DFT results

Crystal & Method & Remark & Activation barrier from the adsorbed reactant [eV] \\
\hline
Cp(ads) → cyclo[CCHCHCHCH](ads) + H(ads) on the Ru(0001) surface & optB88-vdW//rev-vdW-DF2 & the same calculation in rev-vdW-DF2 missed its lab check & 0.95 \\